Simulation summary

formula	method	remark	Allen–Feldman thermal conductivity κ_AF at 300 K [W/mK]	thermal diffusivity κ/(ρc) at 300 K [mm²/s]
Sn0.61Ge0.25In0.14O1.93 glass	r²SCAN+rVV10	a learned potential made the glass; this method failed its lab check; its conductivities tend to be low	0.792	0.321
CH glass (density 2.273 g/cm³)	r²SCAN+rVV10	a learned potential made the glass; the glass is under strong stress; this method failed its lab check; its conductivities tend to be low	1.38	0.686
Te0.45Ge0.34Se0.21 glass	r²SCAN+rVV10	a learned potential made the glass; this method failed its lab check; its conductivities tend to be low	0.141	0.113
Se0.59Sb0.22As0.19 glass	r²SCAN+rVV10	a learned potential made the glass; this method failed its lab check; its conductivities tend to be low	0.160	0.120